DFT results

compound  symmetry  case  expt.  method  remark  result
Mn2FeAs  F-43m  -1% uniaxial strain along [111]  -  PBEsol+DMFT  -  largest lasting moment of a d shell in the paramagnet 2.785 μB; largest instantaneous moment of a d shell 3.086 μB
bismuth indium selenide Bi3InSe6  R-3m, #166  ordered, space group R-3m, 0% unlike pairs  -  rev-vdW-DF2  doubtful: the cell's symmetry or starting geometry may have kept it from a lower structure  density of states within about 0.4 eV of the Fermi level 0.127 states/eV per atom; energy relative to the R3m order 4.366 meV/atom
vanadium oxide V2O5  P-1, #2  -  -  LDA  doubtful  mean electron mass 3.19 m_e
zinc selenide ZnSe  R-3m, #166  -  ZnSe (F-43m): hole mass 0.6 m_e (density-of-states)  vdW-DF-cx  doubtful  hole mass (harmonic mean over directions) 0.509 m_e